DFT results

Q: What does PET-MAD-S 1.6 (machine-learned potential) give for a neutral Ga-site vacancy in ZrPtGa [P6_3/mmc] (supercell size: 36 atoms, reference: pure elements)?
A: The energy of formation is 2.1 eV.

Q: What does HSE give for the (11-20) facet of TaNb2VC2 [P3m1] (7.7 Å thick layer) (remark: doubtful: it includes the strain energy of another functional's geometry)?
A: The surface energy is 3.4 J/m2.

Q: What does GGA-PBEsol give for a neutral Au antisite on the Mg site in Mg2RhAu4 [I4/mmm] (28-atom supercell)?
A: The density of electronic states g(E) within roughly 0.4 eV on either side of the Fermi level is 0.391 states/eV per atom.

Q: What does MACE-MPA-0 (machine-learned potential) give for Y6BiSb2O6 [Fmmm]?
A: The vt (polycrystal) is 2.225 km/s and the ΘD (elastic) is 273.9 K.

Q: What does GGA-PBEsol give for SnSbTe3 [P2_1/m] (remark: doubtful: it includes the strain energy of another functional's geometry)?
A: The formation energy per atom is -0.2 eV per atom.

Q: What does optB88-vdW give for a neutral O-site vacancy (2-fold site) in barium metatantalate [P4/mmm] (36-atom supercell) (remark: doubtful: the moment doesn't fit the electron count, so bands are partly filled on this k-mesh)?
A: The calculated max. energy gap near EF is 2.400 eV and the calculated energy gap between occupied and unoccupied states is 0.000 eV.
In the lab, undoped BaTa2O6 (orthorhombic) shows a band gap of 4.1 eV.

Q: What does GGA-PBEsol give for a neutral Ba-site vacancy (8-fold site) in Ba5Ge2Bi [I4/mcm] (32-atom supercell)?
A: The density of electronic states g(E) within roughly 0.4 eV on either side of the Fermi level is 0.544 states/eV per atom.

Q: What does HISS give for the (010) facet of dicopper tin trisulfide [Fdd2] (17.1 Å thick layer)?
A: The calculated Eg is 1.2 eV.

Task: estimate the HSE03 result for HgZn3Se2Te2 [P3m1].
Answer: calculated max. energy gap near EF 0.366 eV and calculated energy gap between occupied and unoccupied states 0.366 eV

Q: What does BEEF-vdW give for the (001) surface of Cs4RuO4 [I4/m] (11.8 Å film) (remark: not the ground state; doubtful: it includes the strain energy of another functional's geometry)?
A: The surface energy is 0.2 J/m2.

Task: estimate the GGA-PBEsol result for a neutral S-site vacancy in Zr2PdS4 [I4_1/amd] (28-atom supercell) (remark: doubtful: a reported test of magnetic order or of stability may not show what is said of it).
Answer: largest displacement of a host atom 1.868 Å

Task: estimate the HLE16 result for an ultrathin sheet of CuAsF5 [C2/c] (number of layers: 2) (remark: not the ground state; doubtful).
Answer: electron work function 10.4 eV